{"compound": "Ga1 Ru4 Sc5(100) surface", "space_group": "#65", "method": "DFT-r2SCAN", "surface energy σ [J m-2]": 1.88}